Simulation summary

Within r2SCAN, the (210) surface of ZnIn2GeN4 (Pmn21) is found to have a surface energy of 1.5 J/m2.
Within r²SCAN+rVV10, the (10-11) surface of La3N2 (P-3m1) is found to have a surface energy of 0.9 J/m2.
The (110) surface of YbAu2In (Fm-3m) was studied in PBEsol, where its surface energy equals 0.9 J/m2.
The (112) surface of Ta3Ru3Pt2 (Pmmm) was studied in r2SCAN, where its surface energy equals 2.4 J/m2.
A (10-10) slab of Ta3AsTe3 (P63/m) was studied in r2SCAN, where its surface energy equals 0.7 J/m2.
Within r2SCAN, a (111) slab of thorium niobium oxide (ThNb2O7) (Cmcm) is found to have a surface energy of 0.8 J/m2.
Within r²SCAN+rVV10, a (02-21) slab of magnesium niobium oxide (Mg3Nb6O11) (P-3m1) (remark: may be polar) is found to have a surface energy of 2.1 J/m2.
A (20-21) slab of intermetallic PdAuIn2 (P-3m1) was studied in RPBE, where its surface energy equals 0.6 J/m2.